Calculated properties

With DD-PBE0, we obtain for a H₂ molecule at an interstitial site in amorphous InGaZnO with an In:Ga:Zn ratio of 2:1:1 (average over sites adjacent to voids) (remark: a learned potential made the glass; not checked against measurements) a minimum energy barrier for a single hop from H₂ to one H on a metal atom plus a hydroxyl, charge 0 of 0.55 eV and a lowest single-hop migration barrier of H₂ in charge state 0 of 0.97 eV.

Calculations on randomly placed Pt atoms on Si sites in orthorhombic PtSi (Pnma) (12% of Si sites, equivalent to 6.0 per 100 total lattice sites) with GGA-PBEsol (remark: the perfect host distorts too; a cell changed shape, which a film might not allow) yield a D_calc of 13.5 g/cm^3 and a (V − V_perfect)/V_perfect at equal number of lattice sites (uncertainty ≥ 0.5 pp) of 0.5 %.

Calculations on H at the Σ5 (210)[001] symmetric tilt grain boundary in bcc Mo (one solute atom per 0.89 nm²) with r²SCAN (remark: not checked against measurements) yield a free surface segregation energy E_seg (bulk Mo interstitial reference, most stable site on either fracture surface, exothermic negative) of -1.61 eV.

With LAK on r2SCAN geometries, we obtain for an O atom (bonded to 3 In and 1 Zn; 3.25 Å from the defect) at an O vacancy (charge +2; the missing O was bonded to 2 In and 2 Zn; nearest metals In at 2.2 Å, In at 2.3 Å, Zn at 2.4 Å, Zn at 2.8 Å and Zn at 3.0 Å) in non-crystalline In–Ga–Zn oxide with [In]:[Ga]:[Zn] = 3:1:1 (remark: such values missed their lab check; a learned potential made the glass) a ¹⁷O C_Q of 3.24 MHz.

Calculations on a surface O atom (bonded to H and Al, and to P of the adsorbate; donating 2 H bonds to O; 0.5 Å above the adsorbate-free surface's top heavy atom) beside intact adsorbed PF5 on hydroxyl-terminated α-Al₂O₃(0001) at a bridging OH coverage of 15.3 nm⁻² (areal coverage of 0.73 per square nanometer) with r2SCAN on r2SCAN+rVV10 geometries (remark: at best metastable, as a reacted form is lower; a bond of the surface opens) yield a Q_Bader of O (ground state) of -1.47 e and a Bader charge on core-ionised O, counting the hole's positive charge of -0.94 e.

With r2SCAN+rVV10, we obtain for layered hexagonal GaN doped with 25 cat% Dy, held flat (0 GPa, Ga₃₆Dy₁₂N₄₈ quasirandom supercell, single configuration) a cell volume divided by the number of cation sites of 25.05 Å³ and a c/a ratio of 1.376.

With TASK, we obtain for V_O near the nitrided SiO₂/polar-face 4H-SiC interface (2.3 Å into the amorphous SiO₂ film, measured from interface 2 (C-polar (0001̄) surface of 4H-SiC in contact with nitrided SiO₂), site with 2-fold coordination to Si) (remark: one site in one model; not converged with the cell's size; the same calculation in HSE06 missed its lab check) an effective correlation energy U for defect charge q = +1 of -1.08 eV.

With rev-vdW-DF2, we obtain for one Br atom replacing one Sc atom 2.6 Å under the Sc-terminated (010) face of ScSi (axes c < a < b, Br relaxes off the site) (remark: run without spin, though it may be magnetic) a Br height above the topmost atoms of the clean surface of -3.43 Å, a shift of Br from its lattice site of 0.80 Å, a shortest Br–Si distance of 2.42 Å, a shortest Br–Sc distance of 2.95 Å, a Br Bader charge of -0.75 e and a largest shift in a host atom's position of 0.46 Å.